First-principles data

Formula; Case; Functional; Remark; Result
(2,4-dimethylpentadienyl)(ethylcyclopentadienyl)ruthenium adsorbed on diamond(100)-(2×1), with one H on each dimer atom; coverage 0.99 × 10¹⁴ cm⁻², molecular state; ωB97M-V//r2SCAN+rVV10; not checked against measurements; adsorption energy E_ads (negative = exothermic) -0.91 eV
unimolecular gas-phase decomposition of the rearranged MoHCl monocation to MoH + Cl⁺; -; ωB97M-V//ωB97X-D3(BJ); not checked against measurements; energy of dissociation at 0 K 8.89 eV
freestanding (001)-oriented HfO2 thin film 3 cation layers thick, cut from the ferroelectric orthorhombic Pca2_1 phase; bulk P ∥ c, clean slab; PBEsol on r2SCAN+rVV10 geometries; "not checked against measurements; includes the effect of the field from its faces' net charge; it may have no barrier to the lower form; only metastable"; "surface excess energy per unit area relative to the parent crystal, averaged over both sides 2.306 J/m²; E − E(bulk monoclinic P21/c) 1316.9 meV per cation"
an isolated pair of neutral Zn and Xe atoms; lowest electronic state found, relative to the separate atoms; scalar-relativistic CCSD(T); not checked against measurements; "interaction energy at a separation of 1.6 Å 17.63 eV; interaction energy at a separation of 1.8 Å 9.133 eV; interaction energy at a separation of 2 Å 4.992 eV; interaction energy at a separation of 2.2 Å 2.868 eV; interaction energy at a separation of 2.4 Å 1.702 eV; interaction energy at a separation of 2.6 Å 1.022 eV"
wurtzite-structure AlN with an overall cation-site La fraction of 8.33% and the dopants filling adjacent cation layers along c in turn; Al44La4N48 periodic cell, no epitaxial constraint, relaxed lattice; HSE06 on r2SCAN+rVV10 geometries; this method missed its lab check; calculated Eg (counting any defect levels) 3.5 eV
the (10-12)[1-210] symmetric tilt grain boundary in AlB2-type TiB2; -; RPBE; not checked against measurements; γGB 3.203 J/m²
gas-phase dissociative electron attachment e⁻ + AlMeBr2 → AlMeBr⁻ + Br; -; ωB97M-V//ωB97X-D3(BJ); not checked against measurements; thermodynamic energy threshold E_thr at 0 K 2.66 eV
Co substituting for Ru at the Σ3 (111)[1-10] symmetric tilt grain boundary in CsCl-type RuAl; GB solute coverage = 3.24 atoms nm⁻²; r2SCAN + Landauer transport; "this method missed its lab check on pure metals' clean boundaries; the functionals differ widely on the added resistance; what a magnetic solute adds depends strongly on the functional; the functionals differ on the solute's moment; may not be converged"; "spin-up RA product 2.62 fΩ m²; spin-down resistance-area product 3.85 fΩ m²"